{"formula": "the gas-phase reaction [In(iPr)3]2 → 2 In(iPr)3", "xc": "ωB97M-V//PBE0-D3(BJ)", "remark": "the dimer is a loose pair", "dissociation enthalpy ΔH at 298 K [kJ/mol]": 51.5, "Gibbs free energy of reaction at 298 K and 1 bar [kJ/mol]": -23, "Gibbs free energy of reaction at 500 K and 1 bar [kJ/mol]": -75, "Gibbs free energy of reaction at 700 K and 1 bar [kJ/mol]": -125}
{"formula": "gas-phase reaction [GaH]2 → 2 GaH", "xc": "CCSD(T)//PBE0-D3(BJ)", "remark": "not checked against measurements", "dissociation enthalpy ΔH at 298 K [kJ/mol]": 112.0}
{"formula": "gas-phase reaction [Bi(OtBu)3]2 → 2 Bi(OtBu)3", "xc": "ωB97M(2)//PBE0-D3(BJ)", "remark": "not checked against measurements", "dissociation enthalpy ΔH at 298 K [kJ/mol]": 65.9}
{"formula": "gas-phase reaction [Mo(NH2)4]2 → 2 Mo(NH2)4", "xc": "r²SCAN-D4//PBE0-D3(BJ)", "remark": "not checked against measurements; the functionals disagree widely; the program warned about an electronic state", "dissociation enthalpy ΔH at 298 K [kJ/mol]": 273.8}
{"formula": "gas-phase reaction Al2Cl6 → 2 AlCl3", "xc": "r²SCAN-D4//PBE0-D3(BJ)", "dissociation enthalpy ΔH at 298 K [kJ/mol]": 129.8}
{"formula": "the gas-phase reaction [GaI3]2 → 2 GaI3", "xc": "ωB97M-V//PBE0-D3(BJ)", "dissociation enthalpy ΔH at 298 K [kJ/mol]": 71.8, "Gibbs free energy of reaction at 298 K and 1 bar [kJ/mol]": 19, "Gibbs free energy of reaction at 500 K and 1 bar [kJ/mol]": -21, "Gibbs free energy of reaction at 700 K and 1 bar [kJ/mol]": -61}
{"formula": "gas-phase reaction [NiI2]2 → 2 NiI2", "xc": "ωB97M(2)//PBE0-D3(BJ)", "remark": "not checked against measurements; a ground state's spin is unsure", "dissociation enthalpy ΔH at 298 K [kJ/mol]": 154.0}
{"formula": "the gas-phase reaction [Ga(OH)3]2 → 2 Ga(OH)3", "xc": "r²SCAN-D4//PBE0-D3(BJ)", "remark": "not checked against measurements", "dissociation enthalpy ΔH at 298 K [kJ/mol]": 181.2}
{"formula": "gas-phase reaction [In(iBu)3]2 → 2 In(iBu)3", "xc": "ωB97M-V//PBE0-D3(BJ)", "remark": "the dimer is a loose pair", "dissociation enthalpy ΔH at 298 K [kJ/mol]": 54.9, "Gibbs free energy of reaction at 298 K and 1 bar [kJ/mol]": -12, "Gibbs free energy of reaction at 500 K and 1 bar [kJ/mol]": -61, "Gibbs free energy of reaction at 700 K and 1 bar [kJ/mol]": -109}
{"formula": "gas-phase reaction Ti2I8 → 2 TiI4", "xc": "optB88-vdW//PBE0-D3(BJ)", "remark": "not checked against measurements", "ΔH_diss at 298 K [kJ/mol]": 17.3}
{"formula": "the gas-phase reaction [Sc(OMe)3]2 → 2 Sc(OMe)3", "xc": "r²SCAN-D4//PBE0-D3(BJ)", "remark": "not checked against measurements", "dissociation enthalpy ΔH at 298 K [kJ/mol]": 249.4}
{"formula": "gas-phase reaction [SrEt2]2 → 2 SrEt2", "xc": "ωB97M-V//PBE0-D3(BJ)", "remark": "not checked against measurements", "dissociation enthalpy ΔH at 298 K [kJ/mol]": 238.6, "Gibbs free energy of reaction at 298 K and 1 bar [kJ/mol]": 186, "Gibbs free energy of reaction at 500 K and 1 bar [kJ/mol]": 149, "Gibbs free energy of reaction at 700 K and 1 bar [kJ/mol]": 113}